MgLu2HfO6 in R-3; r2SCAN meta-GGA; formation energy -3.62 eV per atom
magnesium aluminum indium sulfide MgAlInS4 in No. 16; TM; formation energy -1.05 eV per atom
Al2ScB2N5 in No. 44; PET-OMat-S (machine-learned potential); formation energy -1.04 eV per atom
intermetallic SrMg2Ag3 in No. 191; optB88-vdW (remark: doubtful: it includes the strain energy of another functional's geometry); formation energy -0.24 eV per atom
LaSc2Ga3 in P4/mmm; r2SCAN+D3(BJ)-ATM; formation energy -0.66 eV per atom
Mo2AlRh in P4/mmm; r2SCAN meta-GGA; formation energy -0.27 eV per atom
Na2Li2SnO4 in C2/m; SevenNet-l3i5+D3(BJ) (machine-learned potential); formation energy -1.85 eV per atom
LaCuTe in P4/nmm; HSE06 hybrid DFT; formation energy -0.89 eV per atom